DFT results

zinc blende GaN with Li on 12.5% of the cation sites and Zr on 25% of the cation sites (stress-free, one quasi-random Ga30Zr12Li6N48 cell) was studied in LDA (remark: not checked against measurements), where its a equals 4.586 Å.

the elementary step SiH3Cl* → H* + SiH2Cl* on an Si-terminated MnP-type RhSi(011) slab (lattice setting b < a < c) carrying 12.6 preadsorbed Si per nm² (1.58 nm² cell) was studied in harmonic transition-state theory on RPBE//rev-vdW-DF2 (remark: the search may have missed a lower arrangement of the layer), where its log10(k_rev/s⁻¹) at 300 °C, per site at unit coverages equals 2.6 and its base-10 logarithm of the reactive sticking coefficient at 300 °C equals -8.6.

Within r2SCAN, an O atom (neighbours Zn at 1.90 Å (which has 4 O), Zn at 1.96 Å (4 O), Zn at 1.97 Å (3 O), In at 2.19 Å (6 O); H at 2.14 Å; 2.02 Å from the defect) at an O vacancy with one H 3.1 Å away (charge -1; as H on metal; the missing O was bonded to 1 Ga and 2 Zn; the metals nearest to the vacant site are Zn at 1.6 Å, Ga at 1.6 Å, Zn at 2.2 Å, Zn at 2.6 Å and In at 3.3 Å) in In-Ga-Zn oxide (amorphous, 2:1:1 metal atomic ratio) (remark: not checked against measurements; a learned potential made the glass; the structure isn't a minimum in HSE06; it may ionize in a larger cell; metals trap two of the electrons, and in HSE06 such forms are almost never as stable as charge +1; without the cell's charged background, about 0.2 eV higher per unit of positive charge; with the core hole its sign may differ) is found to have an initial-state oxygen 1s core-electron binding energy minus its mean value in the film without defects of -0.42 eV and a defect-induced initial-state shift in the O 1s binding energy of the same atom of -0.47 eV.

CoH(PF3)4 on Si-terminated CoSi2(111) with a preadsorbed CH3 density of 4.0 × 10¹⁴ cm⁻² (1.49 nm² cell) was studied in r2SCAN+rVV10//rev-vdW-DF2 (remark: the same calculation in rev-vdW-DF2 missed its lab check on clean surfaces), where its Ead (negative = bound) equals -0.44 eV and its ΔE_ads relative to the clean surface (positive = weaker adsorption) equals 0.17 eV.

a polar Pca2_1 Hf0.5Zr0.5O2(001) slab between the O faces of two RuO2(100) electrodes shorted together (8 cation planes thick, ordered alloy, rutile RuO2 strained to fit the film, abrupt single-domain model, polarization counted from cubic fluorite, with 1/2 O removed and 1/2 F added for each outermost cation at its top interface, polarized away from the top interface) was studied in LDA on r2SCAN+rVV10 geometries (remark: the same calculation in HSE06 missed its lab check; sensitive to spin), where its conduction-band offset from the electrode Fermi level (P away from the interface) equals 2.65 eV, its conduction-band offset from the electrode Fermi level (P toward the interface) equals 1.61 eV, its hole SBH at the interface on the tail side of the polarization vector equals 1.32 eV and its Φp (P pointing toward the interface) equals 2.36 eV.

Within rev-vdW-DF2//r2SCAN+rVV10, the etch step (*N)SiF3 + Cl2(g) → *NCl + SiClF3(g) (Cl2 breaking the last Si-N back bond; once the site has reacted with 2 HF; the site also has a dative bond) on (0001) face of beta-Si3N4 carrying 6.0 NH2 and 6.0 NH groups per square nanometer (1.50 nm² cell) (remark: not checked against measurements; other bonds change too; the by-product is still bonded; the reference surface relaxed to a lower form) is found to have a final-state energy relative to the separated reactants (products still adsorbed) of -0.53 eV and a desorption energy of the gas-phase product of 0.56 eV.

A pair made of a Ge substitutional and a N substitutional in cubic diamond (C) (charge 0, spin 1/2, about Cs symmetry, nucleus: C with 4 C at 1.49 to 1.55 Å, 1.49 Å from the atom with the most spin, mean of 2 alike) was studied in r2SCAN on HSE06 geometries (remark: in a test radical the isotropic part was over 25% off the all-electron value), where its isotropic ¹³C hyperfine coupling constant equals -27.1 MHz and its b(¹³C) (where A∥ = a + 2b) equals 0.97 MHz.

A Hf atom (bonded to 5 O at 1.98 to 2.29 Å; 2.1 Å from the defect's centre; 1.2 Å into the amorphous HfO2 from the SiO2/HfO2 interface nearest the channel's upper face) at an O vacancy (charge 0; 2.7 Å into the amorphous HfO2 from the SiO2/HfO2 interface nearest the channel's upper face) in a stack of HfO2/SiO2 on Si(001) was studied in HSE06 (remark: one small model of the interface), where its ground-state intrinsic atomic orbital (IAO) charge on the hafnium atom equals 1.37 e.

Sb on N's site in wurtzite AlN in P63mc (net spin 0 μB at charge +4 and 1 μB at charge +3, in a metastable form at charge +3) was studied in HSE06 (remark: one charge is never the lowest (negative U); the spin is unsure; a lower electronic state was found; an unsure charge correction; such values missed their lab check), where its E(q = +4, Req of q = +3) − E(q = +4, Req of q = +4) equals 0.89 eV, its Huang–Rhys factor for lattice relaxation after the charge-state change +3 → +4, evaluated in charge state +4 equals 37, its effective vibrational quantum ħΩ at charge +4 along the generalized coordinate Q between charge states +4 and +3 equals 20 meV, its E(q = +3, Req of q = +4) − E(q = +3, Req of q = +3) equals 1.55 eV, its Huang–Rhys factor for lattice relaxation after the charge-state change +4 → +3, evaluated in charge state +3 equals 71 and its effective vibrational quantum ħΩ at charge +3 along the generalized coordinate Q between charge states +4 and +3 equals 20 meV.

Cl-doped amorphous In-Ga-O (one Cl_O, In:Ga = 1:5) (at an O site originally bonded to Ga at 1.85 Å, Ga at 1.90 Å, Ga at 1.91 Å, Fermi level at the conduction band minimum, against ½Cl2 and ½O2) was studied in HSE06 (remark: a learned potential made the glass; not checked against measurements; one site in one model; includes a lasting rearrangement of the glass), where its E^f (q = +1) equals 3.52 eV and its E^f (q = -1) equals 4.56 eV.

Mg on Si's site next to Ti on Si's site in 4H-SiC in P63mc (4H polytype, charge 0, spin 1, on the quasi-cubic site of Si and the quasi-cubic site of Si, about C1 symmetry, nucleus: Ti with 4 C at 1.91 to 2.03 Å, part of the defect, 4.98 Å from the atom with the most spin) was studied in PBEsol on HSE06 geometries (remark: not checked against measurements; the ground state is unsure; the sign means little, as η is near 1), where its e²qQ/h of ⁴⁷Ti equals -17.9 MHz.

Within PBEsol, Al-doped polar orthorhombic Hf0.5Zr0.5O2 (Pca2₁) with Al on 6.25% of cation sites and charge-compensating vacancies on 1.56% of O sites (clamped to the polar phase's (001) plane at +1% biaxial strain, in its own lowest orientation, one quasi-random Hf15Zr15Al2O63 cell) (remark: not checked against measurements) is found to have an energy referenced to the polar Pca21 film of -4.7 meV per formula unit.

the antipolar Pbca phase of ZrO2 with 12.5% of the cations replaced by Y, another 6.25% by Ge and 3.12% of the O atoms removed for charge compensation (stress-free, one quasi-random Zr26Y4Ge2O62 cell) was studied in PBEsol (remark: not checked against measurements; the polar phase is strongly distorted), where its relative energy with respect to the ferroelectric Pca2_1 phase equals 2.6 meV per formula unit.

Within RPBE on rescaled r2SCAN geometries, a free-standing 1.12 nm thick (110) film of cubic W in #229 (5 atomic layers, with 7 Cl atoms/nm² adsorbed in an ordered layer on the top face, 300 K, current along [1-1-1]) (remark: not checked against measurements; the adsorbed atoms are so close that they probably repel and overlap) is found to have a ballistic conductance divided by width (Gb/W) of 12.2 G₀/nm, an area-specific ballistic conductance G_bal/A of 0.835 ×10¹⁵ S/m², a bulk-normalized ballistic conductance per area of 0.968, a conductivity normalised by its bulk value at the same constant τ of 0.642 and a G_bal/G_bal,clean along the same crystal direction of 0.724.

Hf on Ge's site in α-quartz GeO2 in P3121 (charge +1, spin 1/2, about C1 symmetry, nucleus: O with 1 Ge at 1.74 Å and 1 Hf at 1.90 Å, 3.05 Å from the atom with the most spin) was studied in HSE06, where its integrated p spin density inside the atomic PAW sphere equals 0.051 electrons.

a rhodium adatom on platinum (100) was studied in transition-state theory on PBEsol with r2SCAN+rVV10's prefactor (remark: the same calculation in r2SCAN+rVV10 missed its lab check on barriers; functionals disagree on its spin; the prefactor is assumed, and may be tenfold off), where its Γex per path for adatom exchange with a surface atom at 25 °C equals 12000 s⁻¹, its Γex per path for adatom exchange with a surface atom at 100 °C equals 590000 s⁻¹, its Γex per path for adatom exchange with a surface atom at 250 °C equals 5.1e+07 s⁻¹ and its Γex per path for adatom exchange with a surface atom at 400 °C equals 6e+08 s⁻¹.

The ligand transfer F* + GeCl4 → Cl* + GeFCl3, which hands Cl to a top Al atom (originally bonded to 2 O and 2 F) on fluorinated α-Al2O3(0001), with 10.2 F per nm² (1.37 nm² cell) was studied in RPBE//r2SCAN+rVV10 (remark: not checked against measurements; the starting site has a lower form), where its energy of the deepest well located, relative to the separated reactants equals 0.48 eV and its reaction energy from the most stable bound state found to the separated products equals -0.13 eV.

Within HSE06, Ga-site Fe in beta-Ga2O3 (charge -1, spin 2, on the Ga site with 6 O at a mean 2.00 Å, about Cs symmetry) is found to have an integrated spin density summed over all Fe sites of 3.70 electrons, an integrated spin density summed over all Ga sites of 0.02 electrons and an integrated spin density summed over all O sites of 0.28 electrons.

a wurtzite Al0.67Sc0.33N(0001) thin-film capacitor with its top and bottom Pt(111) electrodes shorted together (8 cation planes thick, ordered alloy with zigzag chains of the rarer cation, fcc Pt strained to fit the film, abrupt single-domain model, polarized from bottom to top, with one added N atom in the layer of cation plane 5 from the bottom, one per 55 Å², neutral cell, planes counted from the interface that the polarization points away from) was studied in r2SCAN+rVV10 (remark: not checked against measurements), where its mean net Bader charge on the cations of cation layer 7 equals 2.23 e and its mean net Bader charge on the cations of cation layer 8 equals 2.19 e.

Within r2SCAN+rVV10, rutile TiO2:B (3 B_Ti + 1 B_i per 16 f.u.) (lowest arrangement found, stress-free, space group P1) (remark: not checked against measurements; the rutile cell can't hold a distortion that may lower it) is found to have an O contribution to the valence band maximum of 0.97, a Ti character of the CBM of 0.91 and an O character of the CBM of 0.08.

Within LDA on r2SCAN+rVV10 geometries, a RuAl(110)/Pca2_1-Hf0.5Zr0.5O2(001)/RuAl(110) heterostructure under short-circuit boundary conditions (8 cation planes thick, ordered alloy, CsCl-type RuAl strained to fit the film, abrupt single-domain model, polarization counted from cubic fluorite, with 1/2 O added and 1/2 H added for each outermost cation at its top interface, at the top electrode) (remark: the same calculation in r2SCAN+rVV10 missed its lab check; includes any change in the interface's bonding) is found to have a ferroelectric modulation of the electron barrier height (polarisation away from minus towards the electrode) of -0.25 eV.

An ordered monolayer of the amine C10H6F17N (R-NH2 → RNH2*, R = 1H,1H,2H,2H-perfluorodecyl) on bare Rh(111) (3.22 molecules per nm², 2 per cell) was studied in rev-vdW-DF2 (remark: not checked against measurements), where its grafting energy per molecule from the vapour onto the ungrafted surface (favourable when negative) equals -1.80 eV, its SAM formation energy per area vs the unfunctionalized surface and gas-phase precursor (favorable when negative) equals -5.8 eV/nm² and its substrate work function before coating equals 5.45 eV.

A pair made of Hf-site Si and Hf-site Zr in polar orthorhombic HfO2 in #29 (charge +1, spin 1/2, about C1 symmetry, nucleus: Zr with 7 O at 2.00 to 2.71 Å, part of the defect, 2.71 Å from the atom with the most spin) was studied in PBEsol on HSE06 geometries (remark: the electron may be partly the host's own; the isotropic part lacks core polarization), where its Zr-91 spin-dipolar hyperfine constant A_dip (A∥ = A_iso + 2A_dip) equals -0.39 MHz.

Within ωB97M-V/SMD//B3LYP-D4, the wet-chemical oxidation of silicon by an aqueous NH3/H2O2 mixture as modeled at the Si-Si bond of the SiH2F-SiH3 cluster (3 further explicit waters, etchant at 1 mol/L, its parts already together, multistep oxidation) (remark: this method missed its lab check) is found to have an E_elec(RC) rel. to isolated reactants of -30.6 kJ mol⁻¹, a relative electronic energy of TS1 (Si–O formation and 2 H transfers, separated reactants taken as zero) of -15.9 kJ mol⁻¹, an Eel(adduct intermediate) − Eel(separated reactants) of -67.3 kJ mol⁻¹, a TS2 electronic energy relative to the reactant asymptote, concerted Si-O formation, Si-Si and O-O cleavage with H transfer of -28.5 kJ mol⁻¹ and a ΔE_elec of the product complex vs. separated reactants of -603.0 kJ mol⁻¹.

a ferroelectric Pca2_1 ZrO2(001) film sandwiched between Mo(110) electrodes under short-circuit conditions (8 cation planes thick, bcc Mo strained to fit the film, abrupt single-domain model, polarization counted from cubic fluorite, with 1 O removed for each outermost cation at its top interface, polarized away from the top interface) was studied in RPBE on r2SCAN+rVV10 geometries (remark: not checked against measurements), where its ΔΦBn (top interface, vs. stoichiometric interface) equals -0.19 eV.

HCOOH on CH2CHCH2-precovered Ir(111) (2.9 CH2CHCH2/nm²) (1.03 nm² cell) was studied in rev-vdW-DF2 (remark: this method missed its lab check on clean surfaces), where its Ead (negative = bound) equals -0.64 eV and its ΔE_ads relative to the clean surface (positive = weaker adsorption) equals 0.10 eV.

Ga-site Sb in zinc-blende GaP (net spin 0 μB at charge 0 and 1 μB at charge -1) was studied in DD-r2SCAN (remark: from an extrapolated curve; such barriers missed their lab check, and real ones can be far lower), where its classical barrier for electron capture at charge state 0 (configuration-coordinate diagram) equals 0.02 eV and its Marcus barrier for electron capture in charge state 0 equals 0.01 eV.

Within RPBE//r2SCAN+rVV10, the reaction OH(surface) + 1/2 F2(g) → F(surface) + 1/2 O2(g) + 1/2 H2(g) on tetragonal SrTiO3(001), SrO-ended, hydroxylated and restructured, bearing OH bridged between two Sr as well as lattice OH, with 1.7 OH nm⁻² replaced by F (1.21 nm² cell) (remark: not checked against measurements) is found to have an average reaction energy from zero to this coverage of -1.15 eV.

Within PBEsol on HSE06 geometries, Ga on Si's site next to Te on Si's site in diamond cubic Si in Fd-3m (charge 0, spin 1/2, about C3v symmetry, nucleus: Si with 4 Si at 2.35 to 2.36 Å, 5.77 Å from the atom with the most spin, mean of 6 alike) (remark: the cell is far too small for this state; sensitive to the k-mesh; the isotropic part lacks core polarization) is found to have an isotropic hyperfine interaction with the ²⁹Si nucleus of -21.6 MHz and an anisotropic HF interaction constant b for ²⁹Si (defined by A∥ = a + 2b) of -0.25 MHz.

the gas-phase ligand exchange TaH2Br3 + AlH3 → TaH3Br2 + AlH2Br was studied in transition-state theory with Eckart tunneling on ωB97M-V//ωB97X-D3(BJ) (remark: not checked against measurements; in ωB97M-V at 300 °C it's limited by collisions, so only an upper bound; overstated, as the saddle lies below the reactants; the pair may be trapped as a complex), where its log10 of the per-collision reaction probability at 100 °C in the high-pressure limit equals 0.0, its log10 of the per-collision reaction probability at 200 °C in the high-pressure limit equals 0.0, its log10 of the per-collision reaction probability at 300 °C in the high-pressure limit equals 0.0 and its log10 of the per-collision reaction probability at 400 °C in the high-pressure limit equals 0.0.

Within HSE06 ΔSCF on r2SCAN geometries, an O atom (of a hydroxyl; neighbours In at 2.16 Å (which has 6 O), In at 2.17 Å (5 O), In at 2.33 Å (5 O); H at 0.990 Å; 0.99 Å from the defect) at interstitial H (charge +1; as a hydroxyl; nearest metals In at 2.6 Å, In at 2.6 Å, In at 2.7 Å, Zn at 2.8 Å and Zn at 2.9 Å) in amorphous indium-zinc oxide (2:1 In:Zn) (remark: a learned potential made the glass; without the cell's charged background, about 0.2 eV higher per unit of positive charge) is found to have an O 1s binding energy relative to the average for oxygen in the defect-free film of 2.03 eV.

Within HSE06 on r2SCAN+rVV10 geometries, wurtzite GaN alloyed with Zn and Sn at 25% and 25% of the cation sites, respectively (stress-free, one quasi-random Ga24Zn12Sn12N48 cell, uniform polarization reversal through the layered hexagonal structure) (remark: not checked against measurements) is found to have a ferroelectric switching barrier of 354.4 meV per formula unit.